First-principles data

1. SnO2:I (P42/mnm, 2.08% of the O sublattice, [I] = 1.1×10²¹ cm⁻³), periodic array of neutral dopants, at the undoped r2SCAN lattice, a competing form, site symmetry mm2: r2SCAN (remark: not checked against measurements) energy relative to the preferred form with site symmetry m 0.24 eV, mean nearest-neighbour distance of iodine 2.526 Å, shortest nearest-neighbour bond length at the iodine atom 2.472 Å, largest first-shell I–neighbor separation 2.553 Å, distance of I from the ideal lattice position 0.11 Å
2. InGaZnO4 (R3m) with Ge on 25% of the Zn sites (3.1×10²¹ cm⁻³), crystal with Ga and Zn in separate layers, periodic array of neutral dopants, at the undoped r2SCAN lattice, a competing form, site symmetry 3m: r2SCAN (remark: not checked against measurements) energy relative to the preferred form with site symmetry m 0.54 eV, mean nearest-neighbour distance of germanium 1.855 Å, shortest nearest-neighbour bond length at the germanium atom 1.847 Å, largest first-shell Ge–neighbor separation 1.857 Å, distance of Ge from the ideal lattice position 0.01 Å
3. ZnO in the P63mc structure containing 5.9×10²⁰ niobium impurities per cubic centimeter on 1.39% of the zinc lattice positions, periodic array of neutral dopants, at the undoped r2SCAN lattice, a competing form, site symmetry 3m: r2SCAN (remark: not checked against measurements) energy relative to the preferred form with site symmetry m 0.13 eV, mean nearest-neighbour distance of niobium 1.986 Å, shortest nearest-neighbour bond length at the niobium atom 1.967 Å, largest first-shell Nb–neighbor separation 2.044 Å, distance of Nb from the ideal lattice position 0.28 Å, total spin moment per impurity 1.3 μ_B